First-principles data

Q: What does revPBE give for HfTi3N4 (Pm-3m) (remark: doubtful: it includes the strain energy of another functional's geometry)?
A: The ΔHf is -1.74 eV/atom.